At the r²SCAN level, Dy5Au2Bi in #140 shows a bare Drude plasma energy of 2.27 eV, a minimum Drude plasma frequency over polarization directions of 2.09 eV, a lowest plasmon energy ħω_pl of 13.41 eV, a −ε′/ε″ (633 nm) of 0.18, a percentage of solar radiation absorbed by an opaque slab of 47 % and a VLT (10 nm film) of 39 %. According to r²SCAN+rVV10, KPuGeSe4 in #4 has a ⟨q_Bader⟩(K) of 0.84 e, a ⟨q_Bader⟩(Pu) of 1.76 e, a ⟨q_Bader⟩(Ge) of 1.00 e and a ⟨q_Bader⟩(Se) of -0.90 e. According to r²SCAN+rVV10, ordered Cs0.5Na2.5Sb in #71 has a formation energy per atom of -0.52 eV atom⁻¹. At the r²SCAN level, La2Ni4Si3P in P4mm shows a number of 3p electrons per silicon atom in filled states of 3.0, a barycentre of the filled part of the Si 3p band referenced to the Fermi energy of -3.33 eV, a number of 3p electrons per phosphorus atom in filled states of 3.8 and a barycentre of the filled part of the P 3p band referenced to the Fermi energy of -4.26 eV. At the r²SCAN level, Mg4PdAg3 in #123 shows an elastic constant C11 of 97.1 GPa, an elastic constant C12 of 67.9 GPa, an elastic constant C13 of 67.8 GPa, an elastic constant C33 of 90.2 GPa, an elastic constant C44 of 55.3 GPa and an elastic constant C66 of 53.2 GPa. According to r²SCAN+rVV10, Sr2MgP2 in #72 has a formation energy per atom of -1.21 eV atom⁻¹. At the r²SCAN+rVV10 level, C28H18Eu2N4O16S2 in #2 shows an elastic constant C11 of 62.4 GPa, an elastic constant C12 of 32.2 GPa, an elastic constant C13 of 20.0 GPa, an elastic constant C22 of 82.3 GPa, an elastic constant C23 of 11.7 GPa and an elastic constant C33 of 36.0 GPa. According to r²SCAN, Li10N3Cl in #187 has an energy spacing of the two uppermost valence bands of 0.18 eV. According to r²SCAN, CrMn4Al3 in #123 has a DOS at the Fermi level of 0.54 per eV per atom. According to r²SCAN, fcc scandium has a reflectance at a wavelength of 450 nm of 42 %, a reflectance at a wavelength of 550 nm of 42 %, a reflectance at a wavelength of 633 nm of 46 % and a reflectance at a wavelength of 650 nm of 47 %. At the r²SCAN level, LaZrCu2 in #123 shows a number of 3d electrons per copper atom in filled states of 9.6 and a barycentre of the filled part of the Cu 3d band referenced to the Fermi energy of -3.27 eV. At the r²SCAN+rVV10 level, the 151Eu Mössbauer resonance in CaEu2AsCl3 in #123 shows a chemical isomer shift of europium with respect to EuF3 of -11.6 mm/s, a Eu quadrupole interaction eQV_zz of -25.41 mm/s, a principal EFG component Vzz at the Eu site of -20.2 ×10²¹ V/m² and a ηQ(Eu) of 0.16. According to r²SCAN+U, YMnW2O8 in #2 has a mean atoms-in-molecules (AIM) basin volume for Y of 12.2 Å³, a mean atoms-in-molecules (AIM) basin volume for Mn of 10.4 Å³, a mean atoms-in-molecules (AIM) basin volume for W of 9.5 Å³ and a mean atoms-in-molecules (AIM) basin volume for O of 13.0 Å³. According to r²SCAN shifted to the HSE06 gap, LiPr2AgO2Se2 in #115 has a long-wavelength index of refraction of 2.42, an optical permittivity ε_opt of 5.84, a real part of the complex refractive index at 589 nm of 2.56, a Δn(λ → ∞) of 0.057, a birefringence at 589 nm of 0.078 and an Abbe value of 12. According to r²SCAN, LaRu2RhB2 in #65 has an unsigned quadrupole coupling constant (QCC) of B of 0.294 MHz and a highest zero-field quadrupole resonance frequency of the B nuclei of 0.152 MHz. At the r²SCAN+rVV10 level, C15H20N2O in #9 shows an electron band mass of 5.40 m_e.